First-principles data

PET-MAD-S 1.6 (machine-learned potential) run on Sr2AuZn in P21/m, -1.5% (001) biaxial strain finished: average volume per atom = 29.8 Å³/atom
DFT (r2SCAN) run on LaRu2FeO6 in R3 finished: mass density = 7.030 g/cm3, ⟨d_NN⟩ = 2.051 angstrom, lattice parameter along the a axis = 5.413 angstrom, c = 13.76 angstrom, mean Ru-site bond distance (CN = 6) = 2.041 angstrom
DFT (r2SCAN) run on In2Al2SeS3 in C2/m, C2/m-ordered, unlike-pair fraction 40% finished: mass density = 3.575 g/cm3, ⟨d_NN⟩ = 2.393 angstrom, lattice parameter along the a axis = 10.77 angstrom, lattice constant b = 5.816 angstrom, c = 13.64 angstrom, β (conventional cell) = 93.92 degrees
hybrid DFT (HSE06) run on Cs2KYBr6 in Fm-3m, +3.6% biaxial strain in (001), no Poisson relaxation finished: ⟨d_NN⟩ = 3.130 angstrom, minimum first-shell distance around K = 3.155 angstrom, maximum first-shell K–neighbour separation r_max = 3.330 angstrom
AM05 run on MgAu5Sn in P4/mmm finished: density of states within about 0.2 eV of the Fermi energy = 0.378 states/eV per atom
DFT-PBEsol run on InAl7N2P6 in Pmm2, [010] axis strained uniaxially by +2.4% finished: average volume per atom = 18.1 Å³/atom
PBEsol+DMFT run on CrWO4 in P-1 finished: highest long-lived on-site d-electron moment in the paramagnetic (PM) phase = 2.919 μB, largest instantaneous d-electron local moment = 3.074 μB
DFT (r2SCAN) run on FeMn2Si2 in Immm finished: aggregate compressional wave velocity V_P = 6.463 km s⁻¹, transverse sound velocity v_t of the polycrystalline aggregate = 3.692 km s⁻¹, Debye temperature from elastic constants = 524.8 K
DFT-PBEsol run on Nb3V2Te4 in Cm finished: average volume per atom = 20.2 Å³/atom
hybrid DFT (HSE06) run on C4H7I2NO2 in Cc finished: calculated E_g = 3.28 eV
hybrid DFT (HSE06) run on NbRh2 in Fd-3m finished: density of states within about 0.2 eV of the Fermi energy = 1.122 states/eV per atom
DFT-PBEsol run on GaAl5As6 in Pmm2, +1.2% biaxial strain in the (001) plane finished: average volume per atom = 23.2 Å³/atom
DFT (r2SCAN) run on VRe in Imma finished: average volume per atom = 13.8 Å³/atom
DFT-PBEsol run on CsNa2PSe4 in I-42m finished: average volume per atom = 30.4 Å³/atom
DFT (r2SCAN) run on La6UO12 in R-3, +1.5% (0001) biaxial strain finished: calculated E_g = 2.22 eV
HSEsol run on Hf3MoS5Te3 in P3m1 finished: calculated E_g = 0.00 eV